Within r2SCAN, orthorhombic B2 S4 Sr1 in Cccm is found to have an energy separation between the two highest valence bands of 0.00 eV.
hexagonal K2MnH9 (potassium manganese hydride) in P-62m was studied in r2SCAN, where its energy separation between the two highest valence bands equals 0.00 eV.
rhombohedral F3 Mo1 Na3 O3 in R3 was studied in r2SCAN, where its energy separation between the two highest valence bands equals 0.05 eV.
monoclinic K2PtRh2O6 (potassium platinum rhodium oxide) in C2/m was studied in r2SCAN, where its energy separation between the two highest valence bands equals 0.23 eV.